First-principles data

* breakdown of CCHCHC(O)CHC already adsorbed on rhodium (111) into CHCHC* and CCHCO*: harmonic transition-state theory on RPBE//rev-vdW-DF2 log10 of the forward rate constant in s⁻¹ (200 °C) 6.9, log10 of the forward rate constant in s⁻¹ (300 °C) 8.1, log10 of the forward rate constant in s⁻¹ (400 °C) 8.9, log10 of the backward rate constant in s⁻¹ (300 °C, per site at unit coverages) 7.6
* an isolated pair of neutral Be and K atoms, lowest electronic state found, positive if the K end is positive: scalar-relativistic r²SCAN dipole moment (2.2 Å apart) 7.00 D, dipole moment (2.4 Å apart) 7.27 D, dipole moment (2.6 Å apart) 3.01 D, dipole moment (2.8 Å apart) 3.42 D, dipole moment (3 Å apart) 3.69 D
* amorphous oxide with a metal composition of In:Ga:Zn = 4:2:3, O atom (bonded to 2 In, 1 Ga and 1 Zn; 2.47 Å from the defect) at an O vacancy (charge 0; the missing O was bonded to 2 In and 2 Zn; nearest metals In at 2.1 Å, Zn at 2.1 Å, Zn at 2.6 Å, In at 3.2 Å and In at 3.5 Å): DFT-r2SCAN (remark: such values missed their lab check; a learned potential made the glass; it may ionize in a larger cell; includes a lasting rearrangement of the glass) quadrupole coupling C_Q of ¹⁷O 2.34 MHz, field-gradient asymmetry η 0.37
* homogeneous gas-phase silylation step AlH(CH₃)₂ + Si₂Cl₆ → AlH(SiCl₃)(CH₃) + SiCl₃CH₃: ωB97X-D3(BJ) activation entropy at 298 K and 1 bar (from separated reactants, singlet path) -205.8 J/(mol K), zero-point contribution to the activation enthalpy (from separated reactants, singlet path) 9.1 kJ/mol